Q: What does r2SCAN give for TiAg3Au12 (P4/mmm)?
A: The n(Ti 3d) per atom summed over filled states is 2.9, the EF-referenced center of mass of the occupied Ti 3d partial DOS is -2.03 eV, the n(Ag 4d) per atom summed over filled states is 9.9, the EF-referenced center of mass of the occupied Ag 4d partial DOS is -4.54 eV, the n(Au 5d) per atom summed over filled states is 9.7 and the EF-referenced center of mass of the occupied Au 5d partial DOS is -4.44 eV.